Simulation summary

HSE06 run on Si, (Sn_Si + Pt_Si) complex, global-minimum configuration found for each charge state (remark: the spin is unsure) finished: (+/0) charge transition level above the VBM = 0.35 eV, pressure coefficient of ε(+1/0) − E_V = -8 meV/GPa, pressure coefficient of the (+1/0) transition level relative to the conduction band, as depth below the CBM = -10 meV/GPa